DFT results

tetragonal CuLiSc2Te4 (No. 121) was studied in SevenNet-0 (machine-learned potential), where its lowest optical phonon at the zone centre (negative if imaginary) equals 38.30 cm⁻¹.

BiInO3 (Pna21) (+1.5% biaxial strain in the (010) plane) was studied in DFT-r2SCAN, where its lowest optical phonon at the zone centre (negative if imaginary) equals 58.62 cm⁻¹.